Computed values

* trigonal BaAg2Cs3Br9 [P-3m1]: r2SCAN+rVV10 ε_2^inter(0.5 eV) 21, ε_2^inter(0.75 eV) 11, ε_2^inter(1 eV) 3.9, ε_2^inter(1.25 eV) 1.4, ε_2^inter(1.5 eV) 1.6, ε_2^inter(2 eV) 2.0
* rhombohedral PtLa2Sr [R3m]: r2SCAN meta-GGA ε_2^inter(0.5 eV) 68, ε_2^inter(0.75 eV) 40, ε_2^inter(1 eV) 30, ε_2^inter(1.25 eV) 24, ε_2^inter(1.5 eV) 17, ε_2^inter(2 eV) 11
* orthorhombic Zn3AuAg [Cmcm]: r2SCAN meta-GGA enthalpy of formation -0.08 eV atom⁻¹
* monoclinic Ga2HgCl8 [C2/m]: r2SCAN+rVV10 shifted to the HSE06 gap refractive index n_b at 589 nm 1.79, refractive index at 589 nm at 38° to the c axis 1.85, refractive index at 589 nm for light polarized at 33° to a 1.88
* hexagonal InCuHf4C2 [P-6m2]: r2SCAN meta-GGA hyperbolic spectral bandwidth Δ(ħω) 0.00 eV, avg. Im ε_inter for λ from 800 to 2500 nm 32
* tetragonal bismuth zinc titanate [P4mm]: r2SCAN+rVV10 shifted to the HSE06 gap ordinary refractive index at 589 nm 2.41, RI at 589 nm (along c) 2.30
* Ni3Fe2V(PO4)6 [R3]: r2SCAN+U magnetization 0.14 T, electron spin polarisation at ε_F 100 %
* europium stannate pyrochlore, 151Eu nuclear gamma resonance (NGR) spectrum: r2SCAN meta-GGA isomeric shift of Eu referred to EuF3 0.7 mm/s
* tetragonal Al2AgLiTe4 [I-4]: r2SCAN with spin–orbit coupling energy separation between the VBM and the split-off band 0.68 eV, spin splitting of the valence band 6 meV, VB spin-splitting coefficient α 0.23 eV Å, spin-orbit-induced spin splitting in the conduction band 0.00 meV
* monoclinic Ga2Ba3As4 [C2/m]: r2SCAN+rVV10 partial DOS of Ba 5d states at E_F per eV and Ba atom 0.022, partial DOS of Ga 4s states at E_F per eV and Ga atom 0.036, partial DOS of Ga 4p states at E_F per eV and Ga atom 0.035, partial DOS of As 4s states at E_F per eV and As atom 0.003, partial DOS of As 4p states at E_F per eV and As atom 0.044
* monoclinic InZnZr [C2/m]: r2SCAN meta-GGA Zr 4d PDOS per atom integrated over occupied states 3.3, mean energy of the filled zirconium 4d states measured from the Fermi level -1.46 eV, Zn 3d PDOS per atom integrated over occupied states 9.9, mean energy of the filled zinc 3d states measured from the Fermi level -7.42 eV, In 5s PDOS per atom integrated over occupied states 1.2, mean energy of the filled indium 5s states measured from the Fermi level -6.00 eV
* rhombohedral TaLiTeO6 [R3]: r2SCAN meta-GGA effective hole mass parallel to the ab plane 4.9 m0, c-axis hole effective mass 2.9 m0
* rhombohedral AuPt2Si4 [R-3m]: r2SCAN meta-GGA mean Pt Bader volume 22.5 Å^3, mean Au Bader volume 22.0 Å^3, mean Si Bader volume 12.3 Å^3
* orthorhombic Mo3NdCs3O12 [Pnma]: r2SCAN meta-GGA m_e* along b 2.4 m0
* Tl3AsS4 [Pnma]: r2SCAN+rVV10 m*_h,b 0.51 m0, m_h* (∥ a) 0.88 m0, c-axis hole effective mass 3.5 m0
* orthorhombic Al3Mn2Ti3 [Immm]: r2SCAN meta-GGA electric field gradient (EFG) V_zz at manganese nuclei -1.17 ×10²¹ V/m², Mn quadrupolar asymmetry parameter η_Q 0.42, magnitude of e²qQ/h at the Mn site 9.30 MHz, highest nuclear quadrupole resonance frequency of manganese 2.70 MHz
* ZrTaNb14 [Cmmm]: r2SCAN meta-GGA ε_2^inter(3 eV) 18, ε_2^inter(5 eV) 20
* orthorhombic rubidium tetrafluoroferrate(III) [Pmmn]: r2SCAN+U total magnetic moment per atom 0.00 μ_B/atom
* triclinic Li6AsS5At [P1]: r2SCAN shifted to the HSE06 gap with spin–orbit coupling long-wavelength refractive index 2.06, optical permittivity ε_opt 4.26, refractive index n (λ = 589 nm) 2.15, birefringence in the long-wavelength limit 0.016, refractive-index anisotropy at 589 nm 0.020, direct optical absorption onset E_onset at 1 μm⁻¹ 3.20 eV
* Rh5Ir2Zn [I4/mmm]: r2SCAN meta-GGA DOS at E_F 1.07 per eV per atom
* orthorhombic In8Mg3La3 [Immm]: r2SCAN meta-GGA calculated VBM–CBM gap 0.00 eV
* triclinic HgCuNa2Cl6 [P1]: r2SCAN+rVV10 electron effective mass at 13° from the b axis 7.8 m0, electron effective mass m_e* at 19° to [01−1] 37 m0
* rhombohedral lutetium oxychloride [R-3m]: r2SCAN+rVV10 average volume per atom 18.1 A^3/atom
* orthorhombic Mn4Hf3Si4 [Immm]: r2SCAN meta-GGA enthalpy of formation -0.61 eV atom⁻¹
* Ta2NbMo3 [P4/mmm]: r2SCAN meta-GGA 11 component of the elastic stiffness tensor in Voigt notation 397 GPa, 12 component of the elastic stiffness tensor in Voigt notation 157 GPa, 13 component of the elastic stiffness tensor in Voigt notation 156 GPa, 33 component of the elastic stiffness tensor in Voigt notation 397 GPa, 44 component of the elastic stiffness tensor in Voigt notation 59.3 GPa, 66 component of the elastic stiffness tensor in Voigt notation 60.1 GPa
* CsYMo2O8 [P2/c]: r2SCAN meta-GGA Cs 5p PDOS per atom integrated over occupied states 6.0, occupied Cs 5p band center relative to the valence band maximum -5.95 eV, Y 4d PDOS per atom integrated over occupied states 1.1, occupied Y 4d band center relative to the valence band maximum -2.91 eV, Mo 4d PDOS per atom integrated over occupied states 3.4, occupied Mo 4d band center relative to the valence band maximum -3.74 eV
* trigonal Na8Rb3Cs [P3m1]: r2SCAN meta-GGA Cs 5p PDOS per atom integrated over occupied states 6.0, mean energy of the filled cesium 5p states measured from the Fermi level -10.80 eV, Rb 4p PDOS per atom integrated over occupied states 6.0, mean energy of the filled rubidium 4p states measured from the Fermi level -13.36 eV
* Cu2MnGeS4 [I-42m]: r2SCAN meta-GGA n-type DOS effective mass 0.45 m0, CB effective density of states at 300 K 7.5e+18 per cm³, energy separation to the next conduction band of the same spin 0.84 eV, effective hole mass 1.6 m0, m*_DOS,h 2.7 m0, N_V (300 K) 1.1e+20 per cm³
* monoclinic Au6Zr2Hf [C2/m]: r2SCAN meta-GGA DOS(E_F) (with SOC) 0.44 per eV per atom
* tetragonal PtRh2Ti3 [P4/mmm]: r2SCAN meta-GGA calculated VBM–CBM gap 0.00 eV
* monoclinic SnAuPd4 [C2/m]: r2SCAN meta-GGA 46 component of the elastic stiffness tensor in Voigt notation -2.8 GPa
* orthorhombic SnAu2 [Pnma]: r2SCAN meta-GGA ε_2^inter(0.5 eV) 113, ε_2^inter(0.75 eV) 71, ε_2^inter(1 eV) 57, ε_2^inter(1.25 eV) 49, ε_2^inter(1.5 eV) 38, ε_2^inter(2 eV) 23